rev-vdW-DF2 gives atomic N on acac-precovered Mo(110) (2.3 acac/nm²) (1.75 nm² cell, acac: acetylacetonate) (remark: the layer has a lower arrangement that the search missed) a shortest bond from adsorbate N to surface Mo of 1.96 Å.